Computed values

r2SCAN meta-GGA predicts that rhombohedral InSnTe (0001) in R3̄m has an ionization potential of 4.95 eV.

r2SCAN meta-GGA predicts that Fe3Co4Sn in P4/mmm has a magnetic moment of 1.97 μB/atom.